gaseous NiHI, name: hydridoiodonickel | ωB97M-V//ωB97X-D3(BJ) | Ni 3d share of the extra electron's orbital in the relaxed anion: 66 % | Ni 4s share of the extra electron's orbital in the relaxed anion: 30 % | root-mean-square radius of the extra electron's orbital in the relaxed anion: 1.2 Å